a mean-field microkinetic model on r2SCAN+rVV10//rev-vdW-DF2 (worse than guessing on published processes) gives thermal atomic layer deposition of iridium on the Ir(111) surface with [Ir(C2H4)2(acac)] followed by O3 and then H2 (doses: 10 Pa for 2 s then 100 Pa for 10 s then 100 Pa for 10 s, with 5 s purges, acac: acetylacetonate) (remark: this model missed its lab check; the model has no sink for the precursor's carbon, so any that stays limits growth; self-limited growth) a net growth per cycle (GPC) of Ir at 200 °C of 1.5 atoms/nm², a net growth per cycle (GPC) of Ir at 300 °C of 1.6 atoms/nm² and a net growth per cycle (GPC) of Ir at 400 °C of 1.8 atoms/nm². a mean-field microkinetic model on RPBE//rev-vdW-DF2 (worse than guessing on published processes) predicts that a thermal ALD recipe for IrSi (pulse order: IrCl(CO)3, SiH3CH3) on IrSi(011) with Si surface termination (b < a < c cell) (doses: 10 Pa for 2 s then 100 Pa for 10 s, with 5 s purges) (remark: this model missed its lab check; growth from the precursor alone may be false; the model has no sink for the precursor's carbon, so any that stays limits growth; some by-products' volatility is assumed; unlimited, CVD-like growth from an endless supply of gas; the amount may depend on the film's assumed reach) has a net growth per cycle (GPC) of Ir at 400 °C of 34 atoms/nm² and a net growth per cycle (GPC) of Si at 400 °C of 45 atoms/nm².